Computed values

AgBi2SbTe4 (space group P2/m) / r2SCAN+rVV10 / hyperbolic spectral bandwidth Δ(ħω): 0.00 eV / average interband ε₂ between 800 and 2500 nm: 30
Ni<sub>7</sub>InAs<sub>2</sub> (space group No. 139) / DFT-r2SCAN / hyperbolic spectral bandwidth Δ(ħω): 0.00 eV / average interband ε₂ between 800 and 2500 nm: 47
Mg<sub>2</sub>AgIn (space group No. 139) / DFT-r2SCAN / hyperbolic spectral bandwidth Δ(ħω): 0.00 eV / average interband ε₂ between 800 and 2500 nm: 47
La<sub>8</sub>IrAl<sub>2</sub> (space group No. 12) / DFT-r2SCAN / hyperbolic spectral bandwidth Δ(ħω): 0.00 eV / average interband ε₂ between 800 and 2500 nm: 47
Sr<sub>2</sub>GaGe<sub>3</sub> (space group No. 8) / DFT-r2SCAN / hyperbolic spectral bandwidth Δ(ħω): 0.00 eV / average interband ε₂ between 800 and 2500 nm: 9.1
NiZn3 (space group P63/mmc) / DFT-r2SCAN / hyperbolic spectral bandwidth Δ(ħω): 0.00 eV / average interband ε₂ between 800 and 2500 nm: 21
Ta2NbAlB8 (space group P6/mmm) / DFT-r2SCAN / hyperbolic spectral bandwidth Δ(ħω): 0.00 eV / average interband ε₂ between 800 and 2500 nm: 39
Ni4IrGa5 (space group P4/mmm) / DFT-r2SCAN / hyperbolic spectral bandwidth Δ(ħω): 0.00 eV / average interband ε₂ between 800 and 2500 nm: 17
Mg2Ag5Zn5 (space group C2/m) / DFT-r2SCAN / hyperbolic spectral bandwidth Δ(ħω): 0.00 eV / average interband ε₂ between 800 and 2500 nm: 38
Pt3Bi4 (space group C2/m) / r2SCAN+rVV10 / hyperbolic spectral bandwidth Δ(ħω): 0.00 eV / average interband ε₂ between 800 and 2500 nm: 55
Sr<sub>4</sub>Ga<sub>3</sub>Al (space group No. 25) / DFT-r2SCAN / hyperbolic spectral bandwidth Δ(ħω): 0.00 eV / average interband ε₂ between 800 and 2500 nm: 18
La<sub>2</sub>Rh<sub>3</sub>AuGa<sub>4</sub> (space group No. 115) / DFT-r2SCAN / hyperbolic spectral bandwidth Δ(ħω): 0.00 eV / average interband ε₂ between 800 and 2500 nm: 36